DFT (PBEsol) run on InGaAl4B2P8 (Pm, monoclinic) (remark: doubtful: it includes the strain energy of another functional's geometry) finished: excess enthalpy over a mechanical mixture of Pm GaAl2BP4 and Pm InAl2BP4 = -10.66 meV per atom